Crystal & Space group & System & Method & Remark & Result \\
\hline
ordered Mg$_{1.5}$Zn$_{0.5}$SiO$_4$ & Cm, monoclinic & +1% axial strain in the [001] direction & HSE06+BSE & - & E$_b$ (lowest direct exciton) 0.666 eV; refractive index at λ = 589 nm from the Bethe–Salpeter equation 1.853 \\
Cd5Se2Te3 & R3m & - & Stillinger-Weber (force field) & without LO-TO splitting & highest optical phonon frequency at Γ 242 1/cm \\
Al$_5$AsN$_4$ & I$\bar{4}$m2, tetragonal & - & N12 & - & atomic volume 11.9 Å³ per atom \\
Lu2Sc2InN5 & R3m & - & PET-OMat-S (machine-learned potential) & - & frequency of the lowest Γ-point optical mode (negative values denote imaginary frequencies) 73.68 1/cm; average κ$_L$ at 300 K 8.581 W m⁻¹ K⁻¹; κ$_L$ perpendicular to c at 300 K 10.31 W m⁻¹ K⁻¹; lattice thermal conductivity in the c direction at 300 K 5.124 W m⁻¹ K⁻¹; directionally averaged lattice thermal conductivity at 300 K without isotope scattering 8.586 W m⁻¹ K⁻¹ \\